DFT results

## the reaction CH3C(O)2CHC(CH3)O* + O* → CH3C(O)2CHC(CH2)O* + OH* on Mo(110)
r2SCAN+rVV10//rev-vdW-DF2 results
remark: the same calculation in rev-vdW-DF2 missed its lab check; the barrier may be too low, as DFT didn't follow the whole path
Ea relative to separately adsorbed reactants: 1.31 eV